Calculated properties

| formula | space group | case | functional | remark | result | experiment |
|---|---|---|---|---|---|---|
| CoFeB2 | #119 | - | DFT-PBEsol | - | density of electronic states g(E) within roughly 0.2 eV on either side of the Fermi level 0.556 states/eV per atom; DOS spin polarization near E_F -43.87 %; largest on-site spin moment 1.431 μ_B | - |
| Au3Ge | #225 | at 5 GPa | DFT-r2SCAN | - | density of electronic states g(E) within roughly 0.2 eV on either side of the Fermi level 0.168 states/eV per atom; average v_F 12.67 10⁵ m/s | - |
| IrRhCo2 | R-3m | - | DFT-PBEsol | - | density of electronic states g(E) within roughly 0.2 eV on either side of the Fermi level 1.391 states/eV per atom; average v_F 3.569 10⁵ m/s; DOS spin polarization near E_F -17.43 %; largest on-site spin moment 1.742 μ_B | - |
| Zn2Pb | Fd-3m | - | DFT-r2SCAN | - | density of electronic states g(E) within roughly 0.2 eV on either side of the Fermi level 0.433 states/eV per atom | - |
| Pt2SnTe6 | P-3m1 | -2% uniaxial strain along [1-100] | r²SCAN+D3(BJ) | - | density of electronic states g(E) within roughly 0.2 eV on either side of the Fermi level 0.430 states/eV per atom | - |
| face-centered cubic Pt | - | - | DFT-r2SCAN | - | density of electronic states g(E) within roughly 0.2 eV on either side of the Fermi level 1.771 states/eV per atom; average v_F 4.294 10⁵ m/s; Hill shear modulus 54.32 GPa; VRH Young's modulus 152.8 GPa; C11 333.6 GPa; C12 242.1 GPa | shear modulus 64.1 GPa, Young's modulus 168 GPa (isotropic), C11 346.7 GPa (cubic, single crystal), C12 250.7 GPa (fcc, 298 K) |
| InB3N2P2 | #187 | - | DFT (LDA) | - | density of electronic states g(E) within roughly 0.2 eV on either side of the Fermi level 0.064 states/eV per atom | - |
| Ta4Ge3C | #6 | - | DFT-r2SCAN | - | density of electronic states g(E) within roughly 0.2 eV on either side of the Fermi level 0.450 states/eV per atom | - |
| Ni3Pd | #65 | - | PW91 | - | density of electronic states g(E) within roughly 0.2 eV on either side of the Fermi level 1.653 states/eV per atom; DOS spin polarization near E_F -79.74 %; largest on-site spin moment 0.770 μ_B | - |
| NiAs-type CuSn | - | - | DFT (LDA) | - | density of electronic states g(E) within roughly 0.2 eV on either side of the Fermi level 0.320 states/eV per atom; average v_F 11.24 10⁵ m/s | - |
| GaNi2As | #31 | - | DFT-r2SCAN | - | density of electronic states g(E) within roughly 0.2 eV on either side of the Fermi level 0.364 states/eV per atom | - |
| Co3Ru3WTa | #99 | +1.5% biaxial strain in the (001) plane | DFT-PBEsol | - | density of electronic states g(E) within roughly 0.2 eV on either side of the Fermi level 0.921 states/eV per atom; strain energy 6.732 meV/atom; mean biaxial stress (tension positive) 5.624 GPa | - |
| MoTiS2Se2 | #156 | - | DFT-PBEsol | doubtful | density of electronic states g(E) within roughly 0.2 eV on either side of the Fermi level 0.227 states/eV per atom | - |
| HfMnGa2 | Cmmm | on the lattice of TiMnGa2 | DFT-PBEsol | - | density of electronic states g(E) within roughly 0.2 eV on either side of the Fermi level 0.555 states/eV per atom; DOS spin polarization near E_F -5.05 %; largest on-site spin moment 2.202 μ_B | - |
| Fe2CoNi5 | Pmmm | - | DFT-PBEsol | - | density of electronic states g(E) within roughly 0.2 eV on either side of the Fermi level 0.646 states/eV per atom; DOS spin polarization near E_F -53.87 %; Hill shear modulus 115.1 GPa; VRH Young's modulus 295.2 GPa; largest on-site spin moment 2.762 μ_B | - |
| RuPt2CoSi4 | #6 | - | DFT (LDA) | - | density of electronic states g(E) within roughly 0.2 eV on either side of the Fermi level 0.295 states/eV per atom; largest on-site spin moment 0.002 μ_B | - |
| HfNbN2 | P-6m2 | - | DFT-PBE | - | density of electronic states g(E) within roughly 0.2 eV on either side of the Fermi level 0.350 states/eV per atom; average v_F 4.527 10⁵ m/s | - |
| corundum-type Ti2O3 | R-3c | - | WC | doubtful | density of electronic states g(E) within roughly 0.2 eV on either side of the Fermi level 0.409 states/eV per atom | - |
| Cd2SbCl | #166 | on the lattice of Cd2AsCl | AM05 | - | density of electronic states g(E) within roughly 0.2 eV on either side of the Fermi level 0.277 states/eV per atom; average v_F 7.402 10⁵ m/s | - |
| Li4Nb3Ti | #229 | - | DFT (LDA) | - | density of electronic states g(E) within roughly 0.2 eV on either side of the Fermi level 0.531 states/eV per atom | - |
| Ni2Co2SiGe3 | #6 | -3% uniaxial strain along [010], other dimensions held | DFT-r2SCAN | - | density of electronic states g(E) within roughly 0.2 eV on either side of the Fermi level 0.338 states/eV per atom | - |
| NaSn2 | I4/mmm | - | DFT-PBE | - | density of electronic states g(E) within roughly 0.2 eV on either side of the Fermi level 0.465 states/eV per atom; average v_F 8.189 10⁵ m/s | - |
| B2 AlPd | #221 | at 5 GPa | DFT-PBEsol | - | density of electronic states g(E) within roughly 0.2 eV on either side of the Fermi level 0.315 states/eV per atom; average v_F 9.819 10⁵ m/s | - |
| Sb2S2Te | #139 | at 6 GPa | DFT-r2SCAN | doubtful | density of electronic states g(E) within roughly 0.2 eV on either side of the Fermi level 0.093 states/eV per atom | - |
| TiNbCN | P3m1 | - | DFT-PBEsol | - | density of electronic states g(E) within roughly 0.2 eV on either side of the Fermi level 0.575 states/eV per atom | - |
| Fe2Si | #164 | - | DFT-PBEsol | - | density of electronic states g(E) within roughly 0.2 eV on either side of the Fermi level 0.619 states/eV per atom; DOS spin polarization near E_F 41.33 %; largest on-site spin moment 2.624 μ_B | - |
| Ta3VSi4 | #25 | on the lattice of HfTa3Si4 | DFT-PBE | - | density of electronic states g(E) within roughly 0.2 eV on either side of the Fermi level 0.463 states/eV per atom | - |
| Al3PtRu4Ti2 | #160 | - | DFT (LDA) | - | density of electronic states g(E) within roughly 0.2 eV on either side of the Fermi level 0.341 states/eV per atom | - |
| Pt3TiSi4 | #6 | at 4.5 GPa | DFT-PBE | - | density of electronic states g(E) within roughly 0.2 eV on either side of the Fermi level 0.566 states/eV per atom | - |
| AlInNSb | #160 | - | DFT-PBE | - | density of electronic states g(E) within roughly 0.2 eV on either side of the Fermi level 0.243 states/eV per atom | - |
| In3Lu | #221 | on the lattice of LaIn3 | PBE+SOC | doubtful | density of electronic states g(E) within roughly 0.2 eV on either side of the Fermi level 0.420 states/eV per atom; average v_F 7.633 10⁵ m/s | - |
| ZrV2SSe5 | P3m1 | -2.4% biaxial strain in the (0001) plane | DFT (LDA) | - | density of electronic states g(E) within roughly 0.2 eV on either side of the Fermi level 0.620 states/eV per atom; DOS spin polarization near E_F -0.42 %; largest on-site spin moment 0.429 μ_B | - |